Computed values

IrRu(10-10) (No. 164), 9.4 Å film by PBEsol => surface energy 3.2 J/m²
Co4Cu, slab model of the (110) surface, about 12 Å thick ({210} on the underlying cubic axes), with Ni for the outermost Co by PBEsol => density of states within about 0.2 eV of the Fermi level 1.099 states/eV per atom, spin polarisation near the Fermi level -69.25 %, largest spin moment on one atom 1.805 μB
BaMnO6SrZr (No. 216) by MACE-MPA-0 (machine-learned potential) (remark: not the ground state) => shear modulus (Hill average) 81.38 GPa, Young's modulus (Hill average) 204.7 GPa, highest zone-centre vibration of the computed cell 681.6 cm⁻¹, energy of mixing from Sr2ZrMnO6 and Ba2ZrMnO6 in the Fm-3m structure 5.797 meV/atom, Poisson's ratio (Hill average) 0.258, longitudinal speed of sound in a polycrystal 6.551 km/s
C2Nb4PSi (No. 187) by PBEsol+DMFT => largest lasting moment of a d shell in the paramagnet 0.000 μB, largest instantaneous moment of a d shell 1.688 μB
Al5CuHf (No. 123), point defect Zn_Cu, 1 in 4 by vdW-DF2 => density of states within about 0.4 eV of the Fermi level 0.422 states/eV per atom
Cl4Cs2Mg(100) (No. 139), 7.6 Å film by N12-SX => ionization potential 6.3 eV
1T-Te2Zr, point defect Ga_Zr, 25% Ga by LDA (VWN) => density of states within about 0.4 eV of the Fermi level 0.455 states/eV per atom
Bi3Se4 (R-3m, rhombohedral), Al incorporated on the Bi sublattice (site 2 of 2), 1 in 12 by r²SCAN+rVV10 (remark: doubtful: it includes the strain energy of another functional's geometry) => substitution energy -0.4 eV
Al2N2Ti3V(11-20) (No. 156), 4.4 Å film by LDA => density of states within about 0.2 eV of the Fermi level 0.592 states/eV per atom
Al7Cu5Zr (No. 5), point defect Al_Cu (q = 0) (next to 6 Al and 4 Cu), 26-atom cell, from the pure elements by r2SCAN => defect formation energy 0.6 eV
AgAl(100) (No. 123), 10.0 Å film by r2SCAN => work function 4.2 eV
Cs2F6FeRb (No. 225) by PBEsol => largest spin moment on one atom 4.041 μB
Cu5IrZr6 (No. 65) by r2SCAN => lattice constant a 4.589 Å, lattice constant b 13.77 Å, lattice constant c 6.593 Å, density 8.425 g/cm³, mean distance to the nearest neighbour 2.778 Å, shortest distance between two atoms 2.750 Å
TiMnCoPt (F-43m), Nb substituting for Ti, 1 in 8 by optPBE-vdW => density of states within about 0.4 eV of the Fermi level 0.944 states/eV per atom, spin polarisation near the Fermi level -15.58 %, net spin moment of the cell 41.98 μB, largest spin moment on one atom 3.516 μB
GaNb(101) (No. 141), 10.7 Å film by PBEsol => work function 4.0 eV
Ge11Sn (No. 25), point defect Sn_Ge (q = 0) (site 5 of 7), 24-atom cell by PBEsol => density of states within about 0.4 eV of the Fermi level 0.055 states/eV per atom
Ti4CO (I41md), (110) surface, 9.9 Å film by LDA => work function 2.7 eV
Ga4Ir2Sr3 (No. 12), point defect La_Sr (15-fold site), 1 in 12 by SG4 => density of states within about 0.4 eV of the Fermi level 0.607 states/eV per atom
MgCd3Zn4O8 (Pm), Ga substituting for Cd (site 3 of 3), 1 in 6 by PBEsol => substitution energy -1.9 eV
CsMo3Te3(10-10) (No. 176), 8.7 Å film by MS-PBEl (remark: doubtful: it includes the strain energy of another functional's geometry) => surface energy 0.1 J/m²
Ag3BaSb2(110) (No. 12), 8.8 Å film by HSE06 (remark: doubtful: it includes the strain energy of another functional's geometry) => surface energy 0.5 J/m²
Bi4Sc5Sn (No. 87), point defect Ag_Bi, 1 in 12 by HISS => density of states within about 0.4 eV of the Fermi level 0.196 states/eV per atom
AsCo6P5Ta3 (No. 12), close pair by r²SCAN+rVV10 => density of states within about 0.4 eV of the Fermi level 0.556 states/eV per atom
Al3CoRhRu (No. 156) by r2SCAN => volume 13 Å³ per atom